Computed values

We ran r2SCAN meta-GGA on N substituting for O (4-fold site) in M'-YTaO4 (space group P2/c) (1 in 16) (remark: doubtful: it includes the strain energy of another functional's geometry) and found that its substitution energy is 5.3 eV. We ran DFT (PBE) on scandium substituting for indium (ScIn) in indium gallium aluminum nitride (InGa3Al2N6) (space group P-4m2, No. 115) (1 in 4) and found that its substitution energy is -3.5 eV. We ran r2SCAN meta-GGA on copper substituting for silicon (CuSi) (site 3 of 3) in ordered PtGe0.25Si0.75 (space group Pm, No. 6) (1 in 12) (remark: doubtful: it includes the strain energy of another functional's geometry) and found that its substitution energy is 0.2 eV. When scandium substituting for zirconium (ScZr) in CaZrO3 (calcium zirconate) (space group P3m1, No. 156) (under +2% of biaxial strain in the (0001) plane (on the ordered crystal's own axes), 1 in 6) is calculated with DFT (PBE) (remark: doubtful: it includes the strain energy of another functional's geometry), the substitution energy is 2.1 eV. When I substituting for Se (site 1 of 3) in PbPSe3 (space group P21/c) (1 in 24) is calculated with revTPSS (remark: doubtful: it includes the strain energy of another functional's geometry), the substitution energy is 0.9 eV. We ran rSCAN on bismuth substituting for germanium (BiGe) in GeSi2C2Sn (space group I-4m2, No. 119) (1 in 5) (remark: doubtful: it includes the strain energy of another functional's geometry) and found that its substitution energy is 2.6 eV. When tungsten substituting for chromium (WCr) in rubidium chromium chloride (Rb3Cr2Cl9) (space group P63/mmc, No. 194) (1 in 4) is calculated with DFT (PBEsol) (remark: doubtful), the substitution energy is 1.8 eV. We ran PET-OMat-S (machine-learned potential) on gallium substituting for tin (GaSn) (site 1 of 2) in ε-AuSn2 (1 in 16) and found that its substitution energy is 0.0 eV. We ran PBE+D3(BJ) on aluminum substituting for titanium (AlTi) in 1T-titanium diselenide (space group P-3m1, No. 164) (1 in 9) and found that its substitution energy is 1.8 eV. When sulfur substituting for arsenic (SAs) (site 1 of 2) in ordered InP0.25As0.75 (space group Pmm2, No. 25) (1 in 12) is calculated with r2SCAN meta-GGA (remark: doubtful: it includes the strain energy of another functional's geometry), the substitution energy is 0.2 eV. We ran PET-MAD-S 1.6 (machine-learned potential) on tungsten substituting for niobium (WNb) in tantalum niobium carbide (TaNb2C3) (space group P-3m1, No. 164) (1 in 8) and found that its substitution energy is 1.7 eV. When indium substituting for molybdenum (InMo) (site 1 of 4) in Mo4SSeTe6 (space group Pm, No. 6) (1 in 8) is calculated with rev-vdW-DF2 (remark: doubtful), the substitution energy is 2.6 eV. When tin substituting for arsenic (SnAs) (site 2 of 2) in TiAs (titanium arsenide) (space group P63/mmc, No. 194) (1 in 16) is calculated with DFT (PBE), the substitution energy is 1.5 eV. When zinc substituting for gallium (ZnGa) in Ge2SbGaTe5 (space group P3m1, No. 156) (1 in 4) is calculated with rev-vdW-DF2, the substitution energy is 0.1 eV. When manganese substituting for copper (MnCu) in gamma-copper(I) bromide (1 in 16) is calculated with DFT (PBEsol), the substitution energy is 1.3 eV. When Se substituting for Bi in Zr2Rh2BiSb (space group R3m) (1 in 4) is calculated with r2SCAN meta-GGA (remark: doubtful: it includes the strain energy of another functional's geometry), the substitution energy is 0.4 eV. We ran PET-OMat-S (machine-learned potential) on Ge substituting for As in Na3AsS4 (space group I-43m) (1 in 4) and found that its substitution energy is -0.1 eV. When bromine substituting for selenium (BrSe) in HfSn2S5Se (space group P3m1, No. 156) (1 in 4) is calculated with MACE-MPA-0+D3(BJ) (machine-learned potential), the substitution energy is -0.7 eV. We ran PET-MAD-S 1.6 (machine-learned potential) on sodium substituting for hafnium (NaHf) in TiHfCN (space group R3m, No. 160) (1 in 7) and found that its substitution energy is 4.2 eV. We ran vdW-DF-C09 on germanium substituting for phosphorus (GeP) in Ag5PS4Cl2 (space group Amm2, No. 38) (1 in 4) (remark: doubtful: it includes the strain energy of another functional's geometry) and found that its substitution energy is 0.5 eV. We ran DFT (PBE) on Hg substituting for Li in ferroelectric LiNbO3 (space group R3c) (1 in 8) (remark: doubtful: it includes the strain energy of another functional's geometry) and found that its substitution energy is 5.7 eV. When bismuth substituting for lead (BiPb) (site 3 of 3) in lead zirconium titanium oxide (Pb3ZrTi2O9) (space group P4mm, No. 99) (1 in 6) is calculated with vdW-DF-cx (remark: doubtful: it includes the strain energy of another functional's geometry), the substitution energy is 1.2 eV. When Si substituting for Al in ScAlN2 (space group R-3m) (1 in 7) is calculated with DFT (PBE), the substitution energy is 1.8 eV. When aluminum substituting for silicon (AlSi) (next to 5 Si and 5 W) in tantalum tungsten silicide (TaW3Si8) (space group Fmmm, No. 69) (1 in 16) is calculated with PET-OMat-S (machine-learned potential), the substitution energy is 0.3 eV. When chlorine substituting for sulfur (ClS) in TaMoS2Se2 (space group P-6m2, No. 187) (1 in 8) is calculated with r2SCAN+D3(BJ), the substitution energy is -0.7 eV. We ran PBE+D3(BJ) on chlorine substituting for selenium (ClSe) in ordered WS1.5Se0.5 (space group P3m1, No. 156) (1 in 4) and found that its substitution energy is 0.9 eV. We ran SevenNet-l3i5 (machine-learned potential) on carbon substituting for nitrogen (CN) in willemite-II silicon nitride (1 in 16) and found that its substitution energy is 3.2 eV. When zirconium substituting for calcium (ZrCa) in calcium beryllium germanide (CaBe2Ge2) (space group P4/nmm, No. 129) (1 in 8) is calculated with DFT (PBEsol) (remark: doubtful: it includes the strain energy of another functional's geometry), the substitution energy is 1.0 eV. We ran SevenNet-0 (machine-learned potential) on hafnium substituting for titanium (HfTi) in lithium lanthanum titanium oxide (LiLaTi2O6) (space group Pmm2, No. 25) (1 in 8) and found that its substitution energy is -1.0 eV. When germanium substituting for phosphorus (GeP) in B3N2P (space group P3m1, No. 156) (1 in 4) is calculated with PET-OMat-S (machine-learned potential), the substitution energy is 2.2 eV. When lutetium substituting for lanthanum (LuLa) in intermetallic LaPd2In (space group P63/mmc, No. 194) (1 in 8) is calculated with r2SCAN meta-GGA, the substitution energy is 0.1 eV. When W substituting for Mo in a sheet of MoS2 (1 in 12) is calculated with DFT (PBEsol), the substitution energy is 0.2 eV.